Computed values

Ni<sub>3</sub>Tb<sub>2</sub>Si<sub>5</sub> (space group Ibam, no. 72) by r2SCAN -> electrical resistivity due to phonon scattering at room temperature in the direction of highest conductivity, calculated with r²SCAN 18.99 μΩ·cm
Sc<sub>3</sub>Se<sub>2</sub>S<sub>2</sub> (space group C2/m, no. 12) by r2SCAN -> electrical resistivity due to phonon scattering at room temperature in the direction of highest conductivity, calculated with r²SCAN 25.59 μΩ·cm, r2SCAN electrical resistivity anisotropy ratio (max/min) 1.80, phonon-limited resistivity at 77 K from the Ziman formula (r2SCAN) 3.78 μΩ·cm, temperature coefficient of resistivity (TCR) due to electron-phonon scattering at room temperature, calculated with r2SCAN 0.383 % per K, electron transport lifetime τ<sub>tr</sub> at room temperature (Drude model, r2SCAN) 15.2 fs, Drude plasma frequency calculated with r2SCAN 3.13 eV
Sn<sub>2</sub>Ba (space group P6<sub>3</sub>/mmc, no. 194) by r2SCAN -> electrical resistivity due to phonon scattering at room temperature in the direction of highest conductivity, calculated with r²SCAN 52.31 μΩ·cm
Sc<sub>5</sub>AsSe<sub>5</sub> (space group C2/m, no. 12) by r2SCAN -> electrical resistivity due to phonon scattering at room temperature in the direction of highest conductivity, calculated with r²SCAN 25.18 μΩ·cm
Ni5SbTe2 (space group I4/mmm) by r2SCAN -> electrical resistivity due to phonon scattering at room temperature in the direction of highest conductivity, calculated with r²SCAN 20.19 μΩ·cm
Hf<sub>2</sub>Ge (space group I4/mcm, no. 140) by r2SCAN -> electrical resistivity due to phonon scattering at room temperature in the direction of highest conductivity, calculated with r²SCAN 13.45 μΩ·cm, r2SCAN electrical resistivity anisotropy ratio (max/min) 2.62, phonon-limited resistivity at 77 K from the Ziman formula (r2SCAN) 3.92 μΩ·cm, temperature coefficient of resistivity (TCR) due to electron-phonon scattering at room temperature, calculated with r2SCAN 0.356 % per K, electron transport lifetime τ<sub>tr</sub> at room temperature (Drude model, r2SCAN) 14.7 fs, Drude plasma frequency calculated with r2SCAN 3.82 eV
Ti4NbC4 (space group I4/m) by r2SCAN -> electrical resistivity due to phonon scattering at room temperature in the direction of highest conductivity, calculated with r²SCAN 28.18 μΩ·cm
Sc5Si3 (space group P63/mcm) by r2SCAN -> electrical resistivity due to phonon scattering at room temperature in the direction of highest conductivity, calculated with r²SCAN 88.80 μΩ·cm, r2SCAN electrical resistivity anisotropy ratio (max/min) 1.24, phonon-limited resistivity at 77 K from the Ziman formula (r2SCAN) 12.67 μΩ·cm, temperature coefficient of resistivity (TCR) due to electron-phonon scattering at room temperature, calculated with r2SCAN 0.380 % per K, electron transport lifetime τ<sub>tr</sub> at room temperature (Drude model, r2SCAN) 15.2 fs, Drude plasma frequency calculated with r2SCAN 1.84 eV
Zr<sub>5</sub>N<sub>2</sub> (space group C2/m, no. 12) by r2SCAN -> electrical resistivity due to phonon scattering at room temperature in the direction of highest conductivity, calculated with r²SCAN 138.24 μΩ·cm, r2SCAN electrical resistivity anisotropy ratio (max/min) 2.03, phonon-limited resistivity at 77 K from the Ziman formula (r2SCAN) 23.26 μΩ·cm, temperature coefficient of resistivity (TCR) due to electron-phonon scattering at room temperature, calculated with r2SCAN 0.387 % per K, electron transport lifetime τ<sub>tr</sub> at room temperature (Drude model, r2SCAN) 7.4 fs, Drude plasma frequency calculated with r2SCAN 1.92 eV
Zr<sub>3</sub>SbN (space group Cmcm, no. 63) by r2SCAN -> electrical resistivity due to phonon scattering at room temperature in the direction of highest conductivity, calculated with r²SCAN 45.85 μΩ·cm
YEr<sub>6</sub>S<sub>8</sub> (space group Fm-3m, no. 225) by r2SCAN -> electrical resistivity due to phonon scattering at room temperature in the direction of highest conductivity, calculated with r²SCAN 28.96 μΩ·cm
CdRhBa (space group C2/m, no. 12) by r2SCAN -> electrical resistivity due to phonon scattering at room temperature in the direction of highest conductivity, calculated with r²SCAN 39.84 μΩ·cm
Sc<sub>3</sub>S<sub>4</sub> (space group Cmmm, no. 65) by r2SCAN -> electrical resistivity due to phonon scattering at room temperature in the direction of highest conductivity, calculated with r²SCAN 22.59 μΩ·cm
rock-salt ThC (space group Fm-3m) by r2SCAN -> electrical resistivity due to phonon scattering at room temperature in the direction of highest conductivity, calculated with r²SCAN 52.73 μΩ·cm
Bi<sub>2</sub>Au (space group Pa-3, no. 205) by r2SCAN -> electrical resistivity due to phonon scattering at room temperature in the direction of highest conductivity, calculated with r²SCAN 29.74 μΩ·cm, r2SCAN electrical resistivity anisotropy ratio (max/min) 1.00, phonon-limited resistivity at 77 K from the Ziman formula (r2SCAN) 6.98 μΩ·cm, temperature coefficient of resistivity (TCR) due to electron-phonon scattering at room temperature, calculated with r2SCAN 0.338 % per K, electron transport lifetime τ<sub>tr</sub> at room temperature (Drude model, r2SCAN) 7.0 fs, Drude plasma frequency calculated with r2SCAN 4.85 eV
Mo<sub>2</sub>WTi<sub>3</sub>B<sub>4</sub> (space group Amm2, no. 38) by r2SCAN -> electrical resistivity due to phonon scattering at room temperature in the direction of highest conductivity, calculated with r²SCAN 7.64 μΩ·cm, r2SCAN electrical resistivity anisotropy ratio (max/min) 2.19, phonon-limited resistivity at 77 K from the Ziman formula (r2SCAN) 0.75 μΩ·cm, phonon-limited temperature coefficient of resistivity α (300 K) 0.450 % per K, electron transport lifetime τ<sub>tr</sub> at room temperature (Drude model, r2SCAN) 26.2 fs, Drude plasma frequency calculated with r2SCAN 3.95 eV